| Crystal | Method | Result |
|---|---|---|
| TiC/HfO2 (2.1 nm)/SiO2 (0.5 nm) gate stack with 3 vacancies in the oxygen plane, 4 vacancies in the contact plane and 3 N in the second plane | drift-diffusion with the PBEsol/HSE06 barrier | transistor threshold voltage V_TH 0.484 V |
| TiN electrode on 2.4-nm-thick HfO2 and 0.7-nm-thick SiO2 with 1 Al and 2 Zr atoms in the capping plane plus 3 oxygen-plane and 4 contact-plane vacancies | PBE | transistor threshold voltage V_TH 0.215 V; log10 of the gate leakage J_leak -6.21 A/cm²; 2D carrier density in the channel 6.68 10¹²/cm²; Φ_m,eff 4.43 eV; separation work 8.91 J/m2 |